Simulation summary

[DFT-PBEsol] Sc3RuPt2, (10-10)-oriented slab, film thickness ~12 Å, {211}-oriented with respect to the parent cubic axes, Pd in place of the outermost Pt: average nearest-neighbor distance ⟨dNN⟩ = 2.693 angstrom, z_max − z_min of the atomic positions = 10.43 angstrom, nearest-neighbour separation between a substitutional atom and the host film = 2.586 angstrom
[DFT (LDA)] Ca2Mg3Ag in P63/mmc, no. 194, (10-10) slab, 5.3-Å-thick slab: work function φ = 3.12 eV